Crystal, Symmetry, Case, Theory, Remark, Result
InGaZnO4, P2/m, "N on O's site next to a vacancy of O, Ga and Zn ordered in rows, charge 0, spin 1/2, on the O site with 2 Ga and 2 Zn at a mean 1.99 Å and the O site with 2 Ga and 2 Zn at a mean 2.03 Å, about C1 symmetry, nucleus: O with 1 Ga at 1.93 Å and 3 In at 2.22 to 2.23 Å, 1.93 Å from the atom with the most spin", HSE, this charge is never the stable one, site-projected net spin of p character (PAW sphere) 0.045 electrons
F-loss channel giving CHFCFCF₂⁻ in DEA to gaseous CF₃CF=CHF, -, "parent molecule: (Z)-1,2,3,3,3-pentafluoropropene", ωB97M-V//ωB97X-D3(BJ), not checked against measurements, thermochemical threshold at 0 K 3.66 eV
"clean Si(001)-2x1, Ge top layer", -, "reaction P (adatom) + Ge (top layer) → P (top layer) + Ge (adatom) (an adatom's exchange into the top layer), 2.36 nm² cell", r2SCAN+rVV10, -, E_ZPE(TS) − E_ZPE(initial state) -0.02 eV; difference in zero-point energy between products and reactants (products minus reactants) 0.00 eV
Hf(NEtMe)4 adsorbed on β-Si3N4(0001) with 6.0 NH2 and 6.0 NH per nm², -, "coverage 0.67 per nm², intact", r2SCAN+rVV10, -, slab deformation energy 0.02 eV; molecular deformation energy on adsorption 0.19 eV; E_int between the deformed adsorbate and surface -1.09 eV; nonlocal dispersion contribution to the adsorption energy -0.70 eV
gas-phase dissociation AsMe2(NCO)⁻ (in loosely held pieces) → AsMe2⁻ + NCO, -, -, ωB97M-V//ωB97X-D3(BJ), not checked against measurements, dissociation energy D_0 3.23 eV
fluorinated wurtzite ZnO(101̄0) with 11.9 F/nm², -, "ligand transfer F* + GaCl3 → Cl* + GaFCl2, which hands Cl to a top Zn atom (originally bonded to 4 F and 1 O), 1.34 nm² cell", rev-vdW-DF2//r2SCAN+rVV10, "not checked against measurements; a surface atom is also pulled from its site; the surface is metastable, as it has a lower form", "energy change from the separated reactants to the products as adsorbed, desorption not included -1.00 eV"
silicon, -, "Fᵢ-As_Si pair, in its lowest form at each charge", r²SCAN, the pair may not be bound, "minimum eigenvalue of the elastic dipole tensor P(q = +2), electron chemical potential at the VBM (positive for a defect that expands the host) 5.4 eV; intermediate principal double-force moment of the defect (elastic dipole, positive = expansive), charge +2, Fermi level at the top of the valence band 5.7 eV; largest principal value of the elastic dipole tensor in charge state +2 with the Fermi level at the VBM (positive for lattice expansion) 17.6 eV"
the reaction Pt(MeCp)(CH2)(CH3)2* → Pt(MeCp)(CH3)2* + CH2* on Pt(111), -, -, rev-vdW-DF2, this method missed its lab check, activation energy from the adsorbed reactant 0.22 eV
amorphous indium gallium oxide with an atomic In:Ga ratio of 1:5, -, "Ga atom (neighbours O at 1.91, 1.92, 1.94, 1.96 and 1.97 Å; nearest metal Ga at 3.15 Å; 4.36 Å from the defect) at an O vacancy (charge +1; the missing O was bonded to 4 Ga; nearest metals Ga at 1.9 Å, Ga at 2.2 Å, Ga at 2.3 Å, Ga at 2.4 Å and Ga at 3.5 Å)", HSE06 on r2SCAN geometries, a learned potential made the glass; it may ionize in a larger cell; this form is never the stable one in HSE06, s-orbital spin population in the atom's PAW sphere 0.008 electrons; spin-up minus spin-down p occupancy of the atom's PAW sphere 0.004 electrons; d-projected spin population within the atomic PAW sphere 0.001 electrons
0.5 ML O(3-fold hollow)/Mo(110)-(2×1), -, "surface Mo atom (bonded to O and 10 Mo, and to O and C of the adsorbate; 1.2 Å below the adsorbate-free surface's top heavy atom; one of 2 alike) beside intact adsorbed tricarbonyl(1,3-cyclohexadiene)ruthenium, coverage 0.89 per nm²", r2SCAN+rVV10, "at best metastable, as a reacted form is lower", r(Mo-O) 2.07 Å; lower end of the Mo–Mo bond-length range 2.63 Å; maximum Mo–Mo bond length 3.25 Å; d(Mo–O_ads) 2.16 Å; d(Mo–C_ads) 2.25 Å
"one Ti atom on suspended graphene with a tetravacancy of one C and its three nearest neighbours, mono-H-terminated at all 6 rim atoms", -, -, r2SCAN+rVV10, not checked against measurements; leaving the opening costs more, "E_b for penetration through the sheet, from the landing site 0.09 eV; through-sheet diffusion barrier from the deepest site 0.19 eV"
hydroxylated m-ZrO₂(1̄11) surface (4.5 bridging OH/nm²), -, "HfCl4 adsorbed on a full inhibitor layer of acetylacetone (enol) (bound by Hacac + OH* → C5H7O2* + H2O; 3.0 per nm²), 1.33 nm² cell", r2SCAN+rVV10, "not checked against measurements; the adsorbed precursor has a lower state, perhaps behind a barrier", molecular adsorption energy (negative if bound) -0.37 eV
B2 adsorbed on Si-terminated IrSi(011) (axes b < a < c), -, -, rev-vdW-DF2, this method missed its lab check, "E_f (vs. BH₃(g), H₂(g)) -1.22 eV"
O-atom transfer MoOCl₃(g) + CO(g) → MoCl₃(g) + CO₂(g), -, -, r2SCAN-D4//ωB97X-D3(BJ), the same calculation in ωB97M-V missed its lab check on activation energies, enthalpy change from separated reactants to the quartet-path TS at 298 K 223.3 kJ/mol
intralayer interstitial W_i in free-standing Janus 2H WSSe monolayer, -, -, HSE, "the same atoms are lower as another defect; such sites, shapes and spins missed their lab check", total spin magnetisation (q = +1) 1 μ_B; total spin magnetisation (q = 0) 0.0 μ_B; total spin magnetisation (q = -2) 0.0 μ_B
free-standing (111) slab of polar orthorhombic (Pca21) HfO₂ with 8 cation layers, -, "polar axis c, with 4 H2O taken up on each face per 45 Å² cell", one-shot HSE06 on r2SCAN+rVV10 orbitals and geometries, the same calculation in r2SCAN+rVV10 missed its lab check; includes the effect of the field from its faces' net charge, "mean H₂O uptake energy per molecule, relative to the adsorbate-free film (negative if downhill) -1.011 eV"
dysprosia, "Ia3̄, no. 206", "W_Dy defect, on the 8a site with 6 O neighbours at a mean 2.28 Å", HSE, -, most positive stable charge state 3 e; lowest stable defect charge state 0.00 e
amorphous SiO2 with 4.1 OH per nm², -, "Mo(CO)6 adsorbed on a full inhibitor layer of trimethoxy(propyl)silane (bound by Si(nPr)(OMe)3 + H* → SiC5H13O2* + CH4O; 2.8 per nm²), less one molecule per cell,, 1.45 nm² cell", ωB97M-V//r2SCAN+rVV10, not checked against measurements; one patch of a glass that a learned potential made; the slab has a lower form, molecular adsorption energy (negative if bound) -0.76 eV
c-boron arsenide, -, "Ga_B defect, neutral", HSE, -, on-site IFC of Ga (isotropic) 17.9 eV/Å²
TaC(001)/m-HfO₂(001)/TaC(001) stack with an interstitial N, -, "2.0 Å from the electrode's outer plane at interface 1, 7.5×10¹³ per cm²", HSE, one site in one model; the defect moves or rebonds away from this site; not checked against measurements, "ΔE_f at the gate-electrode Fermi level, N₂ molecules as reference -1.82 eV"
gas-phase reaction AlMe(OH)2 → AlMe(OH) + OH, -, -, CCSD(T)//PBE0-D3(BJ), not checked against measurements, bond dissociation enthalpy at 298 K 543.2 kJ/mol
IrF₅ → IrF₄ + F (gas phase), -, -, PBE0-D3(BJ)//ωB97X-D3(BJ), "not checked against measurements; includes a large, rough spin-orbit shift", ΔE_diss(0 K) 1.93 eV
the gas-phase dissociative ionization e⁻ + MoCl(CO)2 → Mo(CO)2 + Cl⁺ + 2 e⁻, -, -, ωB97M-V//ωB97X-D3(BJ), not checked against measurements; a ground state's spin is unsure, thermochemical threshold at 0 K 17.45 eV
gaseous CClBr2I, -, name: dibromochloroiodomethane, r2SCAN-D4//ωB97X-D3(BJ), not checked against measurements; the ion is at best metastable, first adiabatic ionization energy (cation relaxes to a rearranged structure) 9.29 eV